DFT results

We ran MACE-MPA-0 (machine-learned potential) on Zr₂PbBaO₆ (No. 25) (ε_biax = -1% in the (001) plane) and found that its elastic strain energy is 2.332 meV/atom and its average in-plane stress (tensile positive) is -2.397 GPa.
When ZnCdMgO₃ (No. 8) (+1.5% biaxial strain in (001), no Poisson relaxation) is calculated with r2SCAN, the elastic strain energy is 4.629 meV/atom and the average in-plane stress (tensile positive) is 3.816 GPa.